Simulation summary

PdNiAu6 (I4/mmm, #139) by GGA-PBEsol -> enthalpy of formation 0.00 eV/atom
SrHfO3 (Ima2, #46) by HSE06 -> enthalpy of formation -3.37 eV/atom; vs experiment: SrHfO3 (monoclinic): formation enthalpy = -1827 kJ/mol
Mo3PdSe8 (R-3, #148) by SevenNet-l3i5 (machine-learned potential) -> enthalpy of formation -0.26 eV/atom
ordered Ba0.5Ca1.5Ge (Pmc21, #26) by rev-vdW-DF2 (remark: doubtful: it includes the strain energy of another functional's geometry) -> enthalpy of formation -0.63 eV/atom
ordered Ca3Sn0.5Si0.5O (Fm-3m, #225) by revTPSS (remark: doubtful: it includes the strain energy of another functional's geometry) -> enthalpy of formation -1.61 eV/atom
RaIrPtSe5O (P1, #1) by GGA-PBEsol -> enthalpy of formation -0.60 eV/atom
Al2Cu (P21/m, #11) by HSE06 (remark: doubtful: it includes the strain energy of another functional's geometry) -> enthalpy of formation -0.07 eV/atom; vs experiment: Al2Cu (I4/mcm): formation enthalpy = -0.141 eV/atom (298 K)
Mg6Ir2Ag (P-3m1) by r2SCAN-L (remark: doubtful: it includes the strain energy of another functional's geometry) -> enthalpy of formation -0.29 eV/atom
La3YLu4O12 (Pm, #6) by GGA-PBEsol -> enthalpy of formation -3.58 eV/atom
MgNiSi (Pnma, #62) by LDA (remark: doubtful: it includes the strain energy of another functional's geometry) -> enthalpy of formation -0.50 eV/atom
ScHf3Pt2 (Pmc21, #26) by BLYP (remark: doubtful: it includes the strain energy of another functional's geometry) -> enthalpy of formation -0.90 eV/atom
SnSi2GeSe8 (C2) by LDA (remark: doubtful: it includes the strain energy of another functional's geometry) -> enthalpy of formation -0.29 eV/atom
BaHfS3 (Cmcm, #63) by HSE06 (remark: doubtful: it includes the strain energy of another functional's geometry) -> enthalpy of formation -1.94 eV/atom
Ta5Rh4Pt (P4/mmm) by HSE06 (remark: doubtful: it includes the strain energy of another functional's geometry) -> enthalpy of formation -0.64 eV/atom
LaYFe2CSi2 (Cm, #8) by r²SCAN -> enthalpy of formation -0.54 eV/atom
RuPtNi2 (P4/mmm, #123) by WC (remark: doubtful: it includes the strain energy of another functional's geometry) -> enthalpy of formation 0.02 eV/atom
RbK2OCl (P4/mbm, #127) by HSE06 -> enthalpy of formation -1.40 eV/atom
CsLiCd3O4 (Cm, #8) by LDA -> enthalpy of formation -1.51 eV/atom
Pd5SnTeSe (Cmmm) by PET-OMat-S (machine-learned potential) (remark: doubtful: it includes the strain energy of another functional's geometry) -> enthalpy of formation -0.43 eV/atom
Pt4NiPd3Au4Ga4 (I4mm, #107) by PET-OMat-S (machine-learned potential) -> enthalpy of formation -0.37 eV/atom
Ca2PtO4 (Pbam, #55) by MACE-MPA-0 (machine-learned potential) -> enthalpy of formation -2.16 eV/atom
ordered Sc3Hf0.5Zr0.5 (Pmm2, #25) by GGA-PBEsol -> enthalpy of formation 0.01 eV/atom
CoPtSi2 (P21, #4) by MACE-MPA-0 (machine-learned potential) -> enthalpy of formation -0.47 eV/atom
Y2NiZnO6 (R-3) by HSE06 -> enthalpy of formation -2.35 eV/atom
AuGaTe3 (P-1, #2) by GGA-PBEsol -> enthalpy of formation -0.10 eV/atom
Ta5W3 (Im-3m, #229) by HSE06 -> enthalpy of formation -0.05 eV/atom
ordered In4.5Ga0.5Sn (Pmmm, #47) by PET-OMAD-S (machine-learned potential) (remark: doubtful: it relaxed to a cell whose proportions differ from the given one's by over 8%) -> enthalpy of formation 0.01 eV/atom
Zr2Ti2CrN5 (I4/mmm) by r²SCAN -> enthalpy of formation -1.65 eV/atom
CaPd4In2 (I4/mcm, #140) by GGA-PBEsol -> enthalpy of formation -0.60 eV/atom
Sn2Se3 (Pnma, #62) by r2SCAN+rVV10 (remark: doubtful: it includes the strain energy of another functional's geometry) -> enthalpy of formation -0.44 eV/atom
VMo2 (Cmcm, #63) by r2SCAN+SOC -> enthalpy of formation -0.12 eV/atom
ordered VSe0.25S0.75 (Pm, #6) by r²SCAN -> enthalpy of formation -0.93 eV/atom